Computed values

When CuIrSnS₄ (Imma, orthorhombic) is calculated with r²SCAN, the ρ_calc is 6.345 g cm⁻³, the mean distance to the closest neighbouring atom is 2.365 Å, the a is 7.199 Å, the cell parameter along the b axis is 7.225 Å, the unit-cell parameter c is 10.12 Å and the mean Sn-site bond distance (CN = 6) is 2.552 Å.